First-principles data

DFT-PBEsol predicts that ZrMoN2 (P-6m2) (-0.5% biaxial strain in the (0001) plane) has a lowest ω_opt(Γ) (< 0 if imaginary) of 133.6 cm⁻¹.